First-principles data

compound, system, functional, remark, E − E_polar for the same capacitor stack [meV per formula unit]
shorted Ni(001)/t-Hf0.5Zr0.5O2(100) (P42/nmc)/Ni(001) capacitor, "8 cation planes thick, ordered alloy, clamped to the polar phase's lattice, pseudocubic indices, fourfold axis in the plane along the polar phase's long axis, fcc Ni strained to fit the film, abrupt single-domain model", PBEsol with a finer k-mesh on r2SCAN+rVV10 geometries, not checked against measurements, 80